Computed values

When an O atom (bonded to 3 Al at 1.83 to 2.06 Å and 1 Sn at 2.18 Å; bonded to the added Sn; 2.0 Å into the amorphous Al2O3 from the interface) at Sn on Ga's site with added H (charge +2; 0.6 Å into the amorphous InGa3Zn2O8 from the interface) in a stack of amorphous Al2O3 on amorphous InGa3Zn2O8 is calculated with HSE06 ΔSCF (remark: atoms' shifts narrowly missed their lab check; one small model of the interface; includes a wider rearrangement of the stack; an unsure alignment), the O 1s CLS vs. the same atom with the defect absent is 0.71 eV. When an O atom (bonded to Mo) of intact adsorbed MoOCl4 on clean Ge(100)-p(2×2) with buckled dimers (surface coverage 0.78 nm⁻²) is calculated with r²SCAN ΔSCF on r²SCAN+rVV10 geometries (remark: not checked against measurements; at best metastable, as a reacted form is lower; less sure, as electrons probably drifted into a level that the hole pulls down), the O 1s binding energy shift relative to O bonded to Mo in gas-phase MoOCl4 is -2.55 eV and the final-state term of ΔBE(O 1s) vs. gas-phase MoOCl4 (reference O bonded to Mo) is -1.66 eV. When an added O atom (bonded to 1 Al at 1.81 Å and 2 Ga at 1.93 to 1.94 Å; 1.2 Å into the Al0.25Ga0.75N from the interface at the N face (000-1) of Al0.25Ga0.75N) at an N dangling bond (backed by two Ga and one Al) with O in place of the N (charge 0; 1.2 Å into the Al0.25Ga0.75N from the interface at the N face (000-1) of Al0.25Ga0.75N) in a stack of Al2O3-on-Al0.25Ga0.75N heterostructure with (0001) substrate orientation is calculated with PBEsol ΔSCF on HSE06 geometries (remark: atoms' shifts narrowly missed their lab check; one small model of the interface; the glass has partly ordered; includes this model's interface dipole), the O 1s BE shift (reference: mean peak position inside the amorphous Al2O3, defect absent) is 0.07 eV, the initial-state part of ΔEB(O 1s) w.r.t. the mean EB of interior sites in amorphous Al2O3 with the defect absent is 0.87 eV and the core-hole screening part of the oxygen 1s XPS peak shift from the mean position inside the defect-free amorphous Al2O3 layer is -0.80 eV. When the O atom (of those within 4 Å) whose 1s level changes most at an O vacancy (charge +2) in amorphous In-Ga-Zn-O (In:Ga:Zn = 2:1:3) is calculated with HSE06 ΔSCF on r²SCAN geometries (remark: not checked against measurements; a learned potential made the glass; without the cell's charged background, about 0.2 eV higher per unit of positive charge; some sites include a lasting rearrangement of the glass), the O 1s BE shift vs. the defect-free film's O mean (average of 30 sites) is 0.36 eV, the Eb(O 1s, lowest of 30 sites) − Eb(O 1s, defect-free film mean) is -0.62 eV, the O 1s core-level shift (CLS) from the mean O 1s BE of the defect-free film, maximum across 30 sites is 1.26 eV, the mean core-level binding-energy shift ΔEB of O 1s (3 sites bonded to 3 In and 1 Zn, zero at the O average of the defect-free film) is 0.28 eV, the O 1s core-level shift (CLS) averaged over the 5 sites with 1 In, 1 Ga and 2 Zn as bonded neighbours, referenced to the mean O binding energy in the defect-free film is 0.61 eV and the mean core-level binding-energy shift ΔEB of O 1s (7 sites bonded to 1 In and 3 Zn, zero at the O average of the defect-free film) is 0.17 eV.